Compound; Space group; System; Functional; Remark; E_saddle,max − E_sub [eV]
Ta; #229; interstitial Ag diffusion; optB86b-vdW on r2SCAN geometries; the same calculation in r2SCAN missed its lab check; 4.79
Zr; P63/mmc; Co migration by the interstitial mechanism; DFT-r2SCAN; "this method missed its lab check; a lower path may be missing"; 0.36
W; #223; interstitial Ru diffusion; RPBE on r2SCAN geometries; the same calculation in r2SCAN missed its lab check; 7.08
Ti; P63/mmc; Cu migration by the interstitial mechanism; RPBE on r2SCAN geometries; the same calculation in r2SCAN missed its lab check; 2.10